DFT results

Formula & Symmetry & Theory & Result \\
\hline
hexagonal AlTaMg2B8 & P6/mmm & r2SCAN & imaginary part of the dielectric constant due to interband transitions at 3 eV 6.4; imaginary part of the dielectric constant due to interband transitions at 5 eV 7.6 \\
tetragonal AlIn3Y4 & P4/mmm & r2SCAN & ρλ along the worst axis 38.6 ×10⁻¹⁶ Ω m² \\